Simulation summary

Calculations on a thin (100)-oriented layer of InBi (indium bismuthide) (thickness ~12 Å, P replacing the outermost Bi atoms) with GGA-PBEsol yield a mean nearest-neighbour (NN) spacing of 2.800 Å, a thickness t measured between outermost atomic centres of 9.241 Å and a separation between a replacement atom and the closest atom in the rest of the thin film of 2.603 Å.
With GGA-PBEsol, we obtain for the (11-20) facet of hexagonal Al1 V1 (P-6m2) (film thickness 6.8 Å) a mean nearest-neighbour (NN) spacing of 2.530 Å, a slab thickness between the outermost nuclei of 5.564 Å and a minimum distance between any two atoms of 2.383 Å.
With GGA-PBE, we obtain for the (100) facet of CsAuBr3 perovskite (I4/mmm) (film thickness 11.9 Å) a mean nearest-neighbour (NN) spacing of 2.755 Å, a slab thickness between the outermost nuclei of 11.37 Å and a minimum distance between any two atoms of 2.428 Å.
Calculations on the (100) facet of monoclinic Co1 Ge1 Ir1 Si1 (P21) (film thickness 4.6 Å) with GGA-PBE yield a mean nearest-neighbour (NN) spacing of 2.318 Å, a slab thickness between the outermost nuclei of 3.483 Å and a minimum distance between any two atoms of 2.256 Å.
With GGA-PBEsol, we obtain for the (110) facet of tetragonal La3 P1 Te2 (I4/mmm) (film thickness 9.5 Å) a mean nearest-neighbour (NN) spacing of 2.951 Å, a slab thickness between the outermost nuclei of 6.691 Å and a minimum distance between any two atoms of 2.809 Å.
With PBE+D3(BJ), we obtain for a freestanding sheet of rhombohedral P1 Te2 Ti1 Zr1 (R3m) (2 monolayers) a mean nearest-neighbour (NN) spacing of 2.642 Å, a thickness t measured between outermost atomic centres of 15.90 Å and a mean interlayer distance of 9.414 Å.
With GGA-PBEsol, we obtain for a thin (110)-oriented layer of Ca (calcium) (thickness ~10 Å, Sr replacing the outermost Ca atoms) a mean nearest-neighbour (NN) spacing of 3.807 Å, a thickness t measured between outermost atomic centres of 8.092 Å and a separation between a replacement atom and the closest atom in the rest of the thin film of 3.973 Å.
Calculations on the (001) facet of orthorhombic Bi1 Zn1 (Pbca) (film thickness 4.1 Å) with DFT-LDA yield a mean nearest-neighbour (NN) spacing of 2.551 Å, a slab thickness between the outermost nuclei of 2.310 Å and a minimum distance between any two atoms of 2.482 Å.
Calculations on the (11-20) surface of TaWN2 (P3m1) (4.5 Å film) with GGA-PBEsol (remark: doubtful: the cells may differ in a second way, such as a distortion that only some of them made, so their differences needn't come from the stated change) yield a mean nearest-neighbour (NN) spacing of 1.989 Å and a minimum distance between any two atoms of 1.932 Å.
Calculations on the (111) facet of body-centered cubic potassium (film thickness 16.6 Å) with GGA-PBE yield a mean nearest-neighbour (NN) spacing of 4.453 Å, a slab thickness between the outermost nuclei of 14.87 Å and a minimum distance between any two atoms of 4.437 Å.
Calculations on the (010) facet of monoclinic copper germanium sulfide (film thickness 11.1 Å) with GGA-PBEsol yield a mean nearest-neighbour (NN) spacing of 2.236 Å, a slab thickness between the outermost nuclei of 9.792 Å and a minimum distance between any two atoms of 2.196 Å.
With r²SCAN, we obtain for the (110) facet of orthorhombic TlPbI3 (thallium lead iodide) (Cmcm) (film thickness 17.5 Å) a mean nearest-neighbour (NN) spacing of 3.191 Å, a slab thickness between the outermost nuclei of 16.43 Å and a minimum distance between any two atoms of 3.040 Å.
Calculations on the (11-20) facet of rhombohedral YAlO3 (yttrium orthoaluminate) (R-3c) (film thickness 8.0 Å) with GGA-PBE yield a mean nearest-neighbour (NN) spacing of 1.945 Å, a slab thickness between the outermost nuclei of 7.207 Å and a minimum distance between any two atoms of 1.836 Å.
Calculations on a freestanding sheet of monoclinic Mo1 Te4 W1 (Cm) (3 monolayers) with PBE+D3(BJ) yield a mean nearest-neighbour (NN) spacing of 2.714 Å, a thickness t measured between outermost atomic centres of 17.37 Å and a mean interlayer distance of 6.869 Å.
Calculations on the (110) surface of LuNiZnIn (F-43m) (9.1 Å film) with GGA-PBEsol yield a mean nearest-neighbour (NN) spacing of 2.669 Å, a slab thickness between the outermost nuclei of 8.057 Å and a minimum distance between any two atoms of 2.594 Å.
With GGA-PBE, we obtain for the (100) facet of monoclinic Mg5 O6 Zn1 (C2/m) (film thickness 4.5 Å) a mean nearest-neighbour (NN) spacing of 2.084 Å, a slab thickness between the outermost nuclei of 3.003 Å and a minimum distance between any two atoms of 2.055 Å.
Calculations on the (110) facet of Heusler MnFe2Si (film thickness 7.7 Å) with DFT-LDA yield a mean nearest-neighbour (NN) spacing of 2.318 Å, a slab thickness between the outermost nuclei of 5.931 Å and a minimum distance between any two atoms of 2.256 Å.
Calculations on the (001) surface of η-AuSn4 (Ccce) (13.3 Å film) with GGA-PBE yield a mean nearest-neighbour (NN) spacing of 2.838 Å, a slab thickness between the outermost nuclei of 12.25 Å and a minimum distance between any two atoms of 2.754 Å.
Calculations on the (010) surface of FeCoB2 (Pmc21) (7.8 Å film) with GGA-PBEsol yield a mean nearest-neighbour (NN) spacing of 1.907 Å, a slab thickness between the outermost nuclei of 6.751 Å and a minimum distance between any two atoms of 1.699 Å.
Calculations on the (0001) facet of trigonal Al3 Cu2 (P-3m1) (film thickness 10.0 Å) with GGA-PBEsol yield a mean nearest-neighbour (NN) spacing of 2.487 Å, a slab thickness between the outermost nuclei of 8.527 Å and a minimum distance between any two atoms of 2.471 Å.
Calculations on the (110) surface of Ru2FeSn (Fm-3m) (6.5 Å film) with GGA-PBEsol yield a mean nearest-neighbour (NN) spacing of 2.584 Å, a slab thickness between the outermost nuclei of 4.903 Å and a minimum distance between any two atoms of 2.539 Å.
Calculations on the (11-20) facet of rhombohedral Ga3 In2 P5 (R3m) (film thickness 4.0 Å) with GGA-PBEsol yield a mean nearest-neighbour (NN) spacing of 2.349 Å, a slab thickness between the outermost nuclei of 2.757 Å and a minimum distance between any two atoms of 2.283 Å.
Calculations on the (001) surface of SrSi2 (P4332) (6.5 Å film) with r²SCAN yield a mean nearest-neighbour (NN) spacing of 2.625 Å, a slab thickness between the outermost nuclei of 5.189 Å and a minimum distance between any two atoms of 2.336 Å.
With GGA-PBEsol, we obtain for the (11-20) facet of rhombohedral Au1 Cu3 (R-3m) (film thickness 5.4 Å) a mean nearest-neighbour (NN) spacing of 2.456 Å, a slab thickness between the outermost nuclei of 4.277 Å and a minimum distance between any two atoms of 2.395 Å.
With PBE+D3(BJ), we obtain for a freestanding sheet of monoclinic Pt1 S2 Se4 Sn2 (Cm) (2 monolayers) a mean nearest-neighbour (NN) spacing of 2.546 Å, a thickness t measured between outermost atomic centres of 8.988 Å and a mean interlayer distance of 5.750 Å.
Calculations on the (0001) surface of trigonal Te (P3121) (6.0 Å film) with GGA-PBEsol yield a mean nearest-neighbour (NN) spacing of 3.031 Å, a slab thickness between the outermost nuclei of 3.456 Å and a minimum distance between any two atoms of 3.031 Å.
Calculations on the (001) facet of monoclinic K1 S2 Sb1 (C2/c) (film thickness 5.8 Å) with r²SCAN yield a mean nearest-neighbour (NN) spacing of 2.602 Å, a slab thickness between the outermost nuclei of 3.153 Å and a minimum distance between any two atoms of 2.342 Å.
With r2SCAN+D3(BJ), we obtain for a sheet of SnGeSe4 (P2/m) (1 layer) a mean nearest-neighbour (NN) spacing of 2.597 Å, a thickness t measured between outermost atomic centres of 3.104 Å, a cell length a of 3.707 Å and a cell length b of 6.434 Å.
With GGA-PBE, we obtain for the (110) surface of rock-salt ScN (Fm-3m) (9.6 Å film) a mean nearest-neighbour (NN) spacing of 2.120 Å, a slab thickness between the outermost nuclei of 7.745 Å and a minimum distance between any two atoms of 2.094 Å.
Calculations on the (11-20) surface of TaNbC2 (P-6m2) (7.6 Å film) with GGA-PBEsol yield a mean nearest-neighbour (NN) spacing of 2.130 Å, a slab thickness between the outermost nuclei of 5.937 Å and a minimum distance between any two atoms of 2.025 Å.
With PBE+D3(BJ), we obtain for a sheet of 2H-SnS2 (P-3m1) (1 layer) a mean nearest-neighbour (NN) spacing of 2.584 Å, a thickness t measured between outermost atomic centres of 2.968 Å and a cell length a of 3.664 Å.
Calculations on a (0001) film of Fe3Co2 (about 8 Å thick ({111} on the underlying cubic axes), with Mn for the outermost Co) with GGA-PBE yield a mean nearest-neighbour (NN) spacing of 2.420 Å, a thickness t measured between outermost atomic centres of 7.571 Å and a separation between a replacement atom and the closest atom in the rest of the thin film of 2.550 Å.